{"compound": "SrLa₃Pd₈", "space_group": "P3m1", "method": "r²SCAN", "electric field gradient (EFG) V_zz at strontium nuclei [×10²¹ V/m²]": -0.43, "Sr-site field-gradient asymmetry parameter": 0.00, "magnitude of the Sr quadrupole coupling constant [MHz]": 3.17, "frequency of the uppermost Sr NQR line [MHz]": 0.529}
{"compound": "CuMn₂S₄", "space_group": "Fd3̄m", "method": "r²SCAN", "electric field gradient (EFG) V_zz at copper nuclei [×10²¹ V/m²]": 0.00, "electric field gradient (EFG) V_zz at manganese nuclei [×10²¹ V/m²]": -0.13, "Mn-site field-gradient asymmetry parameter": 0.00, "magnitude of the Mn quadrupole coupling constant [MHz]": 1.00, "frequency of the uppermost Mn NQR line [MHz]": 0.301, "electric field gradient (EFG) V_zz at sulfur nuclei [×10²¹ V/m²]": 0.76}
{"compound": "NiSi₆₄", "space_group": "P4̄3m", "method": "r²SCAN", "electric field gradient (EFG) V_zz at nickel nuclei [×10²¹ V/m²]": 0.00}
{"compound": "Rb2Ac2HfSe6", "space_group": "C2/m", "method": "r²SCAN+rVV10", "electric field gradient (EFG) V_zz at hafnium nuclei [×10²¹ V/m²]": -3.52, "Hf-site field-gradient asymmetry parameter": 0.65, "magnitude of the Hf quadrupole coupling constant [MHz]": 287, "frequency of the uppermost Hf NQR line [MHz]": 58.8}
{"compound": "Li₂Sc₂TiS₆", "space_group": "C2/m", "method": "r²SCAN", "electric field gradient (EFG) V_zz at lithium nuclei [×10²¹ V/m²]": -0.031, "Li-site field-gradient asymmetry parameter": 0.29, "magnitude of the Li quadrupole coupling constant [MHz]": 0.030, "frequency of the uppermost Li NQR line [MHz]": 0.015, "electric field gradient (EFG) V_zz at scandium nuclei [×10²¹ V/m²]": 0.60, "Sc-site field-gradient asymmetry parameter": 0.34}
{"compound": "Y₂CuGe₆", "space_group": "Amm2", "method": "r²SCAN", "electric field gradient (EFG) V_zz at copper nuclei [×10²¹ V/m²]": -1.03, "Cu-site field-gradient asymmetry parameter": 0.39, "magnitude of the Cu quadrupole coupling constant [MHz]": 5.46, "frequency of the uppermost Cu NQR line [MHz]": 2.80}
{"compound": "Cs₄La₃CeS₈", "space_group": "R3̄m", "method": "r²SCAN+rVV10", "electric field gradient (EFG) V_zz at lanthanum nuclei [×10²¹ V/m²]": 6.69, "La-site field-gradient asymmetry parameter": 0.07, "magnitude of the La quadrupole coupling constant [MHz]": 33.3, "frequency of the uppermost La NQR line [MHz]": 7.14}
{"compound": "Ce₄MoO₁₀", "space_group": "R3̄m", "method": "r²SCAN+U", "electric field gradient (EFG) V_zz at molybdenum nuclei [×10²¹ V/m²]": -10.5, "Mo-site field-gradient asymmetry parameter": 0.00, "magnitude of the Mo quadrupole coupling constant [MHz]": 5.60, "frequency of the uppermost Mo NQR line [MHz]": 1.68}
{"compound": "YCo2GeB", "space_group": "I4mm", "method": "r²SCAN", "electric field gradient (EFG) V_zz at germanium nuclei [×10²¹ V/m²]": 4.90, "Ge-site field-gradient asymmetry parameter": 0.00, "magnitude of the Ge quadrupole coupling constant [MHz]": 23.2, "frequency of the uppermost Ge NQR line [MHz]": 3.87, "electric field gradient (EFG) V_zz at boron nuclei [×10²¹ V/m²]": 1.33, "B-site field-gradient asymmetry parameter": 0.00}
{"compound": "ErIrSi", "space_group": "Pnma", "method": "r²SCAN", "electric field gradient (EFG) V_zz at silicon nuclei [×10²¹ V/m²]": 1.84, "Si-site field-gradient asymmetry parameter": 0.12}
{"compound": "LaSi2", "space_group": "P6/mmm", "method": "r²SCAN", "electric field gradient (EFG) V_zz at lanthanum nuclei [×10²¹ V/m²]": -0.59, "La-site field-gradient asymmetry parameter": 0.00, "magnitude of the La quadrupole coupling constant [MHz]": 2.93, "frequency of the uppermost La NQR line [MHz]": 0.627, "electric field gradient (EFG) V_zz at silicon nuclei [×10²¹ V/m²]": -3.13, "Si-site field-gradient asymmetry parameter": 0.00}
{"compound": "LaY₂AcSe₄", "space_group": "P2/m", "method": "r²SCAN+rVV10", "electric field gradient (EFG) V_zz at lanthanum nuclei [×10²¹ V/m²]": -3.18, "La-site field-gradient asymmetry parameter": 0.26, "magnitude of the La quadrupole coupling constant [MHz]": 15.8, "frequency of the uppermost La NQR line [MHz]": 3.37, "electric field gradient (EFG) V_zz at actinium nuclei [×10²¹ V/m²]": -9.36, "Ac-site field-gradient asymmetry parameter": 0.29}
{"compound": "Ac(CN₂)Br", "space_group": "P2₁/m", "method": "r²SCAN", "electric field gradient (EFG) V_zz at actinium nuclei [×10²¹ V/m²]": -22.3, "Ac-site field-gradient asymmetry parameter": 0.14, "electric field gradient (EFG) V_zz at carbon nuclei [×10²¹ V/m²]": -4.06, "C-site field-gradient asymmetry parameter": 0.16, "electric field gradient (EFG) V_zz at bromine nuclei [×10²¹ V/m²]": 7.14, "Br-site field-gradient asymmetry parameter": 0.72}
{"compound": "Sc₃Cu₄Sn₂Si₂", "space_group": "Immm", "method": "r²SCAN", "electric field gradient (EFG) V_zz at copper nuclei [×10²¹ V/m²]": -1.09, "Cu-site field-gradient asymmetry parameter": 0.09, "magnitude of the Cu quadrupole coupling constant [MHz]": 5.79, "frequency of the uppermost Cu NQR line [MHz]": 2.90, "electric field gradient (EFG) V_zz at tin nuclei [×10²¹ V/m²]": 10.2, "Sn-site field-gradient asymmetry parameter": 0.56}
{"compound": "LaCu9Al4", "space_group": "I4/mcm", "method": "r²SCAN", "electric field gradient (EFG) V_zz at lanthanum nuclei [×10²¹ V/m²]": 0.55, "La-site field-gradient asymmetry parameter": 0.00, "magnitude of the La quadrupole coupling constant [MHz]": 2.76, "frequency of the uppermost La NQR line [MHz]": 0.591, "electric field gradient (EFG) V_zz at aluminum nuclei [×10²¹ V/m²]": -1.19, "Al-site field-gradient asymmetry parameter": 0.47}
{"compound": "Cs₂Cd₂Te₂S", "space_group": "C2/m", "method": "r²SCAN+rVV10", "electric field gradient (EFG) V_zz at cesium nuclei [×10²¹ V/m²]": 6.30, "Cs-site field-gradient asymmetry parameter": 0.27, "magnitude of the Cs quadrupole coupling constant [MHz]": 0.522, "frequency of the uppermost Cs NQR line [MHz]": 0.111, "electric field gradient (EFG) V_zz at cadmium nuclei [×10²¹ V/m²]": -4.64, "Cd-site field-gradient asymmetry parameter": 0.76}